First-principles data

* BaMg₂SbAs (#12): LDA orientationally averaged effective hole mass (harmonic average) 0.248 m0, mixing enthalpy with respect to P-3m1 BaMg₂Sb₂ and P-3m1 BaMg₂As₂ 13.83 meV per atom
* B2 ruthenium aluminide (#221): PBE mean density of states in a window of roughly ±0.4 eV centred on E_F 0.729 states/eV per atom